Computed values

| Crystal | System | Method | Remark | Initial-state oxygen 1s core-electron binding energy minus its mean value in the film without defects [eV] | Initial-state O 1s core-level binding energy shift relative to the same atom in the defect-free structure [eV] |
|---|---|---|---|---|---|
| amorphous form of InGaZnO4 | O atom (bonded to 2 In, 1 Ga and 1 Zn; 3.75 Å from the defect) at an O vacancy (charge +2; the missing O was bonded to 1 In, 1 Ga and 1 Zn; nearest metals In at 2.1 Å, Ga at 2.3 Å, Zn at 2.4 Å, In at 3.0 Å and In at 3.4 Å) | DFT (r2SCAN) | not checked against measurements; a learned potential made the glass; without the cell's charged background, about 0.2 eV higher per unit of positive charge; with the core hole its sign may differ | 0.58 | 0.39 |